low-density a-InGaZnO4 model with ρ = 5.53 g·cm⁻³, O atom (bonded to 1 In, 1 Ga and 1 Zn; 3.56 Å from the defect) at an O vacancy holding one H (charge +1; as H on metal; the missing O was bonded to 1 Ga and 2 Zn; nearest metals Ga at 1.7 Å, Zn at 2.0 Å, Ga at 3.0 Å, Zn at 3.1 Å and Ga at 3.7 Å) | r2SCAN meta-GGA (remark: such values missed their lab check; a learned potential made the glass) | oxygen-17 quadrupolar coupling C_Q 3.87 MHz | electric field gradient asymmetry parameter 0.10